Formula  Space group  Theory  Remark  Energy of mixing ΔE_mix (reference states: ZrRuSi and ZrWSi, both in space group P6̄2m) [meV per atom]
W₂RuZr₃Si₃  Amm2, no. 38  LDA  doubtful: it includes the strain energy of another functional's geometry  -26.89